Simulation summary

Crystal	Case	Method	Remark	Result
SiOCH, modeled as methylated amorphous SiO$_{2}$ with 2.8 Si-CH$_{3}$ and 1.4 OH per nm²	bis(N,N'-diisopropylacetamidinato)manganese adsorbed on a full inhibitor layer of (dimethylamino)trimethylsilane (bound by SiMe3(NMe2) + H* → SiC3H9* + C2H7N; 0.7 per nm²), 1.45 nm² surface unit cell	r2SCAN+rVV10	not checked against measurements; one patch of a glass that a learned potential made; the slab may have a lower form	non-dissociative adsorption energy (negative if bound) -0.97 eV
monoclinic HfO$_{2}$(001) (aminated, bridging NH$_{2}$: 3.8 nm⁻², bridging OH: 3.8 nm⁻²)	reaction MoOCl4 → MoOCl3* + Cl*, A = 1.06 nm², P = 10 Pa	transition-state theory on r2SCAN+rVV10	this method missed its lab check on sticking probabilities; the product can fall back, so it assumes a further step that takes 1 s; the saddle may be that of another motion; the slab has a lower form	log10 of the site-normalized net reaction rate in s⁻¹ at 150 °C, with competing channels neglected 4.1; log10 of the site-normalized net reaction rate in s⁻¹ at 250 °C, with competing channels neglected 1.6; log10 of the site-normalized net reaction rate in s⁻¹ at 350 °C, with competing channels neglected -0.9; log10 of the site-normalized net reaction rate in s⁻¹ at 450 °C, with competing channels neglected -2.7
bare TiN(100)	bis(N,N'-diisopropylacetamidinato)manganese adsorbed, 1.78 nm² cell, gas at 10 Pa	transition-state theory on r2SCAN+rVV10	not checked against measurements	log10 of the fractional coverage of physisorbed or chemisorbed intact molecules in equilibrium with the gas at 250 °C, not counting reactions 0.0
clean W(110)	AlCl3 adsorbed on a full inhibitor layer of aniline (bound by aniline → C6H6N* + ½ H2; 2.7 per nm²), less one molecule per cell,, 1.48 nm² surface unit cell	rev-vdW-DF2//r2SCAN+rVV10	not checked against measurements	non-dissociative adsorption energy (negative if bound) -3.07 eV